cubic BiNa$_2$Cs(110) surface (space group Fm$\bar{3}$m), 8.6 Å film by LDA → E$_{vac}$ − E$_F$ 2.56 eV